LaGdNi4Ga2 (space group P-6m2, No. 187), at 12 GPa | PBEsol+U | density of states within about 0.2 eV of the Fermi level 0.529 states/eV per atom | spin polarisation near the Fermi level 3.19 % | largest spin moment on one atom 6.913 μB